According to r²SCAN+rVV10, the band of the O-H stretch of weakly hydrogen-bonded OH bonded to Si (mixed with the O-H stretch of weakly hydrogen-bonded OH bonded to Hf and Si; one mode per cell) at the reacting site after the step O-HfBr3* + H → O-HfBr2* + HBr (earlier: HfBr4 binds at O-H and loses Br as HBr) on OH-terminated α-cristobalite SiO2(101) with 4.9 single Si-OH groups per nm² (computational cell 1.6 nm² in area) (remark: such values missed their lab check in r2SCAN+rVV10; the product may have lower forms) has a band position (harmonic approximation) of 3573 cm^-1 and a ν̃_harm with H replaced by ²H of 2603 cm^-1.